First-principles data

Calculations on LaMg2Ga6 in P6/mmm with r²SCAN yield an interband ε2 (3 eV) of 18 and an interband ε2 (5 eV) of 6.5.
Calculations on Cu3Pd3Mg2 in Pmmm with r²SCAN yield an interband ε2 (3 eV) of 8.9 and an interband ε2 (5 eV) of 5.5.
With r²SCAN, we obtain for Mo2N in Pbcn an interband ε2 (3 eV) of 23 and an interband ε2 (5 eV) of 12.
With r²SCAN, we obtain for Ni2YbGe in P63/mmc an interband ε2 (0.5 eV) of 107, an interband ε2 (0.75 eV) of 44, an interband ε2 (1 eV) of 17, an interband ε2 (1.25 eV) of 17, an interband ε2 (1.5 eV) of 14 and an interband ε2 (2 eV) of 8.8.
With r²SCAN, we obtain for PdHf6Ge2 in P-62m an interband ε2 (3 eV) of 15 and an interband ε2 (5 eV) of 9.4.
With r²SCAN, we obtain for fluorite-type TbH2 an interband ε2 (0.5 eV) of 0.00, an interband ε2 (0.75 eV) of 0.00, an interband ε2 (1 eV) of 0.00, an interband ε2 (1.25 eV) of 0.00, an interband ε2 (1.5 eV) of 0.00 and an interband ε2 (2 eV) of 0.23.
Calculations on In in Fmmm with r²SCAN yield an interband ε2 (0.5 eV) of 91, an interband ε2 (0.75 eV) of 66, an interband ε2 (1 eV) of 31, an interband ε2 (1.25 eV) of 22, an interband ε2 (1.5 eV) of 17 and an interband ε2 (2 eV) of 16.
Calculations on GaAg5Mg in P4/mmm with r²SCAN yield an interband ε2 (3 eV) of 3.9 and an interband ε2 (5 eV) of 3.4.